Computed values

Calculations on neutral C_i in ordered Ba0.5Ca0.5Mg0.5Zn0.5 [F-43m] (32-atom cell, from the pure elements) with r2SCAN+SOC (remark: doubtful: it includes the strain energy of another functional's geometry) yield a defect formation energy of 1.16 eV.
Calculations on the F6TiY(001) surface [Fm-3m] (8.2 Å film) with PBEsol yield a surface energy σ of 0.44 J/m2.